DFT results

BiGa (001) (P4/nmm) (9.4 Å film) was studied in DFT-PBEsol (remark: doubtful), where its D(E) averaged from about 0.2 eV below to about 0.2 eV above E_F equals 0.295 states/eV per atom.
The (111) surface of Fe (Fm-3m) (5.9 Å film) was studied in DFT-PBE (remark: doubtful), where its D(E) averaged from about 0.2 eV below to about 0.2 eV above E_F equals 1.636 states/eV per atom.
Within DFT-PBE, a (010)-cut slab of Ni2GeSi (about 12 Å thick (on the ordered crystal's own axes), with Sn for the outermost Ge) is found to have a D(E) averaged from about 0.2 eV below to about 0.2 eV above E_F of 0.442 states/eV per atom.
Within LDA (VWN), ZrGa2-type Al2Ti is found to have a D(E) averaged from about 0.2 eV below to about 0.2 eV above E_F of 0.453 states/eV per atom.
Ti2N (R-3m) was studied in DFT-PBEsol, where its D(E) averaged from about 0.2 eV below to about 0.2 eV above E_F equals 0.789 states/eV per atom and its ⟨v_F⟩ equals 3.083 10⁵ m/s.
Within revPBE, B1 InP is found to have a D(E) averaged from about 0.2 eV below to about 0.2 eV above E_F of 0.589 states/eV per atom and a ⟨v_F⟩ of 6.675 10⁵ m/s.
Ni2Pd4Si3 (010) (Amm2) (21.2 Å film) was studied in DFT-r2SCAN, where its D(E) averaged from about 0.2 eV below to about 0.2 eV above E_F equals 0.243 states/eV per atom.
Within DFT (LDA), a (101) film of TiH2 (about 8 Å thick, with O for the outermost H) (remark: doubtful) is found to have a D(E) averaged from about 0.2 eV below to about 0.2 eV above E_F of 0.363 states/eV per atom.